Calculated properties

compound	system	functional	remark	activation barrier (from the adsorbed state) [eV]	transition-state energy (relative to the separated reactants) [eV]	reverse barrier (from the adsorbed products) [eV]
amorphous SiO2 with 2.1 OSiMe3 and 2.1 OH per nm²	etch step (*O)3Si(OSi(CH3)3) + HF(g) + HF(g) → (*O)2SiF(OSi(CH3)3) + *OH + HF(g) (HF breaking the Si-O back bond, with a second HF as the proton's relay), at the Si that starts bonded to O at 1.60, O at 1.60, O at 1.66 and O at 1.66 Å, whose 1.66 Å bond breaks, 1.45 nm² cell	HSE06-D3(BJ)//r2SCAN+rVV10 with a CCSD(T) cluster correction	r2SCAN+rVV10 missed its lab check on barriers; one patch of a glass that a learned potential made; one site of one small amorphous model; the reference surface relaxed to a lower form	1.18	0.32	1.56